Computed values

DFT-PBEsol gives Pb4MgS5 in I4 a K0 of 56 GPa.
SevenNet-0 (machine-learned potential) gives UCaSi4 in Cm, no. 8 (remark: not the ground state) a K0 of 78 GPa.
DFT (r2SCAN) predicts that PtMoGe in Pnma, no. 62 has a K0 of 227 GPa.
optB88-vdW predicts that PbCdK2 in Cmcm, no. 63 has a K0 of 16 GPa.
PET-OMat-S (machine-learned potential) gives MnGe2 in I4/mmm a K0 of 144 GPa.
DFT-PBEsol gives CoSc2Mg in P4/mmm, no. 123 a K0 of 66 GPa.
MACE-MPA-0+D3(BJ) (machine-learned potential) predicts that Nb2Mg4S9 in P63/m, no. 176 has a K0 of 71 GPa.
MACE-MPA-0 (machine-learned potential) gives W8Nb in I4/mmm, no. 139 a K0 of 351 GPa.
EAM (force field) gives Ni3Pd4Co2 in C2/m, no. 12 a K0 of 162 GPa.
PET-OMAD-S (machine-learned potential) gives Mo6BaKS6 in P-6, no. 174 a K0 of 47 GPa.
GFN1-xTB (tight binding) gives MoNb7 in I4/mmm, no. 139 a K0 of 112 GPa.
DFT (r2SCAN) predicts that ordered Cd0.5Hg0.5Se in P-4m2, no. 115 has a K0 of 51 GPa.
DFT-PBEsol predicts that AgAu5 in P-62m, no. 189 has a K0 of 163 GPa.
PET-OMAD-S (machine-learned potential) predicts that Ga4Pd2Sc3 in P-6, no. 174 has a K0 of 100 GPa.
DFT (r2SCAN) predicts that CuAgRb2Te2 in P-6m2, no. 187 has a K0 of 28 GPa.
PET-MAD-S 1.6 (machine-learned potential) gives In2PSb in P3m1 a K0 of 52 GPa.